Formula	Space group	System	Theory	Remark	Work function [eV]
Zr2VCoH6	Amm2	(010) surface, 3.6 Å film	r2SCAN	doubtful	3.3